DFT results

We ran optB88-vdW//rev-vdW-DF2 on adsorbed CH2CHCCH on Ir(100) (remark: the same calculation in rev-vdW-DF2 missed its lab check on binding energies) and found that its G_ads (harmonic), 10 Pa, 200 °C is -2.79 eV, its G_ads (harmonic), 10 Pa, 300 °C is -2.48 eV and its G_ads (harmonic), 10 Pa, 400 °C is -2.17 eV.
When CH2CNH on Al/Cu-terminated η2-CuAl(001) (axis setting b < c < a) is calculated with r²SCAN+rVV10//rev-vdW-DF2 (remark: the same calculation in rev-vdW-DF2 missed its lab check on binding energies), the G_ads (harmonic), 10 Pa, 200 °C is -1.46 eV, the G_ads (harmonic), 10 Pa, 300 °C is -1.17 eV and the G_ads (harmonic), 10 Pa, 400 °C is -0.89 eV.
We ran RPBE//rev-vdW-DF2 on adsorbed Al(C2H5)2F on Al-terminated NiAl(100) (remark: the same calculation in rev-vdW-DF2 missed its lab check on binding energies; some starts fell apart, so it may be short-lived) and found that its G_ads (harmonic), 10 Pa, 200 °C is 0.34 eV, its G_ads (harmonic), 10 Pa, 300 °C is 0.63 eV and its G_ads (harmonic), 10 Pa, 400 °C is 0.92 eV.
We ran optB88-vdW//rev-vdW-DF2 on AlCp adsorbed on Al-terminated Ni2Al3(10-11) (remark: the same calculation in rev-vdW-DF2 missed its lab check on binding energies) and found that its G_ads (harmonic), 10 Pa, 200 °C is -0.50 eV, its G_ads (harmonic), 10 Pa, 300 °C is -0.26 eV and its G_ads (harmonic), 10 Pa, 400 °C is -0.03 eV.
When Al(CH3)2Cp adsorbed on Al-terminated D023-ZrAl3(110) is calculated with optB88-vdW//rev-vdW-DF2 (remark: the same calculation in rev-vdW-DF2 missed its lab check on binding energies; some starts fell apart, so it may be short-lived), the G_ads (harmonic), 10 Pa, 200 °C is 0.09 eV, the G_ads (harmonic), 10 Pa, 300 °C is 0.39 eV and the G_ads (harmonic), 10 Pa, 400 °C is 0.69 eV.
We ran rev-vdW-DF2 on HN(CH3)2 on Al/Ru-terminated RuAl(110) (remark: this method missed its lab check on binding energies) and found that its G_ads (harmonic), 10 Pa, 200 °C is 0.02 eV, its G_ads (harmonic), 10 Pa, 300 °C is 0.27 eV and its G_ads (harmonic), 10 Pa, 400 °C is 0.52 eV.
We ran r²SCAN+rVV10//rev-vdW-DF2 on Rh(C2H4)2(acac)/Rh(100) (acac: acetylacetonate) (remark: the same calculation in rev-vdW-DF2 missed its lab check on binding energies) and found that its G_ads (harmonic), 10 Pa, 200 °C is -2.26 eV, its G_ads (harmonic), 10 Pa, 300 °C is -1.93 eV and its G_ads (harmonic), 10 Pa, 400 °C is -1.60 eV.